First-principles data

crystal; space group; system; method; result
Ge2SeTe(010) slab; Cm; 8.1 Å slab; HSE; "mean nearest-neighbour distance 2.604 Å; slab thickness between the outermost nuclei 6.278 Å; smallest interatomic separation 2.495 Å"
Ag2In3(100) slab; P4/mbm; 11.2 Å slab; r²SCAN; "mean nearest-neighbour distance 2.810 Å; slab thickness between the outermost nuclei 9.359 Å; smallest interatomic separation 2.636 Å"
silver aluminum oxide; -; (100) film, roughly 11 Å in thickness, outermost Ag sites occupied by Au; GGA-PBEsol; "mean nearest-neighbour distance 1.840 Å; z_max − z_min of the atomic positions 10.11 Å; distance from a substituted site to the nearest host atom in the film 1.985 Å"
Ru3GaAl2(010) slab; Cmmm; 19.0 Å slab; r²SCAN; "mean nearest-neighbour distance 2.576 Å; slab thickness between the outermost nuclei 16.87 Å; smallest interatomic separation 2.561 Å"